Computed values

compound, system, theory, remark, ground-state intrinsic atomic orbital (IAO) charge on the carbon atom [e]
SiO₂/4H-SiC stack with (0001) and (000-1) interfaces (model 4), C atom (bonded to 3 Si at 1.76 to 1.77 Å; 3.2 Å from the defect's centre; 1.5 Å into the 4H-SiC from the interface at the Si face (0001) of 4H-SiC) at a regular C-C bond with added H (charge -1; 0.5 Å into the 4H-SiC from the interface at the Si face (0001) of 4H-SiC) in a stack, HSE, "one small model of the interface; the named bond stays whole, and another breaks", -1.26